DFT results

r2SCAN+rVV10 run on Si(111) whose top-layer Si atoms each carry one F, etch step (*Si)3Si• + COF2(g) → (*Si)3SiF + COF(g) (the dangling bond taking F from COF2), surface unit cell of 1.15 nm² finished: ΔZPE of activation from the adsorbed state = -0.09 eV, zero-point correction to the apparent activation barrier, measured from the separated reactants = -0.07 eV, ZPVE correction to the adsorption energy before reaction = 0.02 eV, ZPE correction to the reaction energy (separated reactants → separated products) = -0.08 eV